r²SCAN+rVV10 predicts that Sr3Al2As4 [C2/c] has a density of 4.27 g/cm³, an energy above competing phases of -42 meV/atom and a cohesive energy of 4.01 eV/atom. When Sr3Al2As4 (C2/c) is measured, the density is 4.259 g/cm³ (monoclinic, 200 K, from X-ray cell).
r2SCAN predicts that Mn₂VO₅ [C2/c, #15] has a density of 4.11 g/cm³, an energy above competing phases of 29 meV/atom and a cohesive energy of 5.44 eV/atom.
r²SCAN+rVV10 gives Ag2HgGeSe3S [Cm] a density of 6.30 g/cm³, an energy above competing phases of 24 meV/atom and a cohesive energy of 3.02 eV/atom.
PBEsol predicts that TaV3 [Fm-3m] has a density of 9.77 g/cm³, an energy above competing phases of 139 meV/atom and a states at Fermi level of 1.72 per eV per atom.
r2SCAN predicts that D019 Mn₃Ge has a density of 7.22 g/cm³, an energy above competing phases of 36 meV/atom, a cohesive energy of 3.51 eV/atom and a states at Fermi level of 0.59 per eV per atom.
r²SCANh predicts that NaErMo₂O₈ [I4̄, #82] has a density of 5.75 g/cm³ and an energy above competing phases of -26 meV/atom. As measured, NaErMo2O8 (tetragonal, I41/a) has a density of 5.59 g/cm³ (theoretical density from crystal structure).
r2SCAN gives Cd₃PI₃ [Pm, #6] a density of 4.84 g/cm³, an energy above competing phases of -6 meV/atom and a cohesive energy of 2.03 eV/atom.
r²SCAN+rVV10 gives DyAlCO [R3̄m, #166] a density of 6.81 g/cm³ and an energy above competing phases of 18 meV/atom.